{"compound": "arsenic triselenide (As2Se3)", "space_group": "C2/m", "system": "Ag(As), Wyckoff position 4i, 6-fold coordinated by Se, average bond length 2.68 Å", "method": "r²SCAN+rVV10 with HSE06 band edges", "remark": "a charge may not be stable; a further charge may be stable; this method missed its lab check", "lowest stable defect charge state [e]": -4}
{"compound": "zinc telluride (ZnTe)", "space_group": "F-43m", "system": "Rh(Zn)", "method": "r²SCAN+rVV10 with HSE06 band edges", "remark": "a charge may not be stable", "lowest stable defect charge state [e]": -2}
{"compound": "ordered Mg0.25Zn0.75Se", "space_group": "P-43m", "system": "Ar(i), alloy with an ordered atomic arrangement", "method": "HSE06", "remark": "the carriers may be the host's own; a lower state may be missing; a further charge may be stable; this method missed its lab check", "lowest stable defect charge state [e]": 0.00}
{"compound": "In3AlAs4", "space_group": "P-43m", "system": "K on Al's site, an ordered alloy", "method": "HSE06", "lowest stable defect charge state [e]": -2}